## Fd-3m Si(110) on R-3m Ba3P2O8(0001)
r2SCAN+rVV10 with HSE06 band edges results
valence band lineup (film measured from the substrate): 0.490 eV
conduction band lineup (film measured from the substrate): -5.45 eV